Computed values

crystal & space group & system & functional & frequency below which heat is carried (50%) [cm-1] & frequency below which heat is carried (90%) [cm-1] \\
\hline
CaFe$_2$O$_{12}$Si$_4$ & No. 5 & at 300 kelvin & r²SCAN+U & 78 & 240 \\
MnS$_4$Sc$_2$ & No. 227 & at 300 kelvin & DFT-r2SCAN & 49 & 149 \\
GeOS$_2$Sr & No. 19 & at 600 kelvin & DFT-r2SCAN & 38 & 274 \\
calciotantite (CaO$_{11}$Ta$_4$) & - & at 600 kelvin & DFT-r2SCAN & 62 & 332 \\